According to r2SCAN+rVV10, rhombohedral ScSbSi2Se6 [R3, #146] has a ρ of 4.54 g/cm3, an E_hull (compound itself excluded from the hull) of 25 meV per atom and an atomization energy per atom of 4.07 eV atom⁻¹.

According to r²SCAN, AcRh2Ge [Cmcm] has a ρ of 9.91 g/cm3, an E_hull (compound itself excluded from the hull) of 210 meV per atom, an atomization energy per atom of 5.24 eV atom⁻¹ and a D(E_F) of 0.53 per eV per atom.

According to r2SCAN+rVV10, trigonal Cu2TiAs2 [P-3m1, #164] has a ρ of 6.86 g/cm3, an E_hull (compound itself excluded from the hull) of 18 meV per atom, an atomization energy per atom of 4.28 eV atom⁻¹ and a D(E_F) of 0.21 per eV per atom.

According to r²SCAN, Rb2Hf6N9 [R-3] has a ρ of 8.69 g/cm3, an atomization energy per atom of 6.42 eV atom⁻¹ and a D(E_F) of 0.338 per eV per atom.

According to r²SCAN, trigonal Sn2V2Ti7C8 [P-3m1, #164] has a ρ of 5.77 g/cm3, an E_hull (compound itself excluded from the hull) of 48 meV per atom, an atomization energy per atom of 6.55 eV atom⁻¹ and a D(E_F) of 0.31 per eV per atom.

According to r2SCAN+U, cubic nickel rhodite has a ρ of 7.06 g/cm3 and an E_hull (compound itself excluded from the hull) of 50 meV per atom.

According to r²SCAN, tetragonal Pt3Sb [I4/mmm, #139] has a ρ of 17.45 g/cm3, an E_hull (compound itself excluded from the hull) of 78 meV per atom, an atomization energy per atom of 5.06 eV atom⁻¹ and a D(E_F) of 0.13 per eV per atom.

At the r2SCAN+rVV10 level, orthorhombic AlHg2CuTe4 [Pmn2_1, #31] shows a ρ of 6.79 g/cm3, an E_hull (compound itself excluded from the hull) of 7 meV per atom and an atomization energy per atom of 2.68 eV atom⁻¹.